Computed values

| Formula | Space group | Functional | Shear modulus of elasticity [GPa] | Young's modulus E [GPa] | Poisson's coefficient ν | Density [g/cm^3] | Inverse volume compressibility [GPa] | A^U | measured |
|---|---|---|---|---|---|---|---|---|---|
| Mo2RhPt6 | C2/m | r²SCAN | 123 | 323 | 0.31 | 18 | 286 | 0.49 | - |
| CrFe4Pt | F-43m | r²SCAN | 96.6 | 242 | 0.25 | 10.1 | 163 | 0.37 | - |
| Ag8Au2Sn | C2/m | r²SCAN | 25.0 | 69.5 | 0.39 | 11.6 | 104 | 1.5 | - |
| Y4PSe3 | I4/mmm | r²SCAN | 47.4 | 120 | 0.26 | 5.47 | 83.9 | 1.4 | - |
| Mg4IrPt3 | P4/mmm | r²SCAN | 59.2 | 156 | 0.32 | 12 | 142 | 2.0 | - |
| Ti2V4Al3C3 | C2/c | r²SCAN | 129 | 311 | 0.20 | 4.65 | 175 | 0.03 | - |
| TiWP2 | Imm2 | r²SCAN | 120 | 300 | 0.25 | 8.29 | 194 | 0.37 | - |
| RbGa2P5O16 | Pc | r²SCAN | 37.8 | 92.3 | 0.22 | 3.27 | 53.8 | 0.27 | - |
| LiNb3Cl8 | Cmce | r²SCAN | 13.4 | 34.0 | 0.27 | 3.27 | 24.1 | 0.11 | - |
| Na2Cu3Ge4O12 | P-1 | r²SCAN | 37.1 | 93.3 | 0.26 | 4.65 | 51.8 | 1.9 | - |
| Sc3Mo2Si3 | P63/mcm | r²SCAN | 95.4 | 235 | 0.23 | 5.07 | 147 | 0.29 | - |
| Mg(XeF2)2(AsF6)2 | Pbam | r2SCAN+rVV10 | 9.0 | 22.6 | 0.26 | 3.70 | 13.8 | 1.3 | - |
| CaScNi2Al4 | Amm2 | r²SCAN | 57.1 | 141 | 0.23 | 3.80 | 85.1 | 0.58 | - |
| MnTiF6·6H2O | R-3 | r2SCAN+U+rVV10 | 7.5 | 17.1 | 0.13 | 2.08 | 7.7 | 1.9 | MnTiF6(H2O)6 (R-3m): density = 1.93 g/cm³ (X-ray density) |
| Ta2BP | P63/mmc | r²SCAN | 161 | 392 | 0.22 | 12 | 231 | 0.40 | - |
| LaYS2 | R-3m | r²SCAN | 45.8 | 118 | 0.28 | 5.22 | 90.9 | 2.4 | - |
| Co2Al | Cmcm | r²SCAN | 96.9 | 245 | 0.26 | 7.00 | 171 | 1.7 | - |
| WPd4Pt4 | I4/mmm | r²SCAN | 79.1 | 214 | 0.35 | 17 | 237 | 0.66 | - |
| LaFe3Si2 | P63/mmc | r²SCAN | 68.5 | 171 | 0.25 | 6.14 | 112 | 0.12 | - |
| Y4GaN3 | P63/mmc | r²SCAN | 83.8 | 205 | 0.22 | 5.64 | 123 | 0.02 | - |
| Ca6Mg5Zn | Cmmm | r²SCAN | 16.7 | 41.7 | 0.25 | 1.96 | 27.4 | 2.5 | - |
| ThPtGa | P-62m | r²SCAN | 49.4 | 131 | 0.33 | 12.9 | 126 | 0.22 | - |
| ScPdCu4 | F-43m | r²SCAN | 53.8 | 144 | 0.34 | 8.37 | 148 | 0.02 | - |
| LaNiZn2 | Cmcm | r²SCAN | 29.8 | 79.5 | 0.33 | 7.42 | 76.7 | 1.8 | - |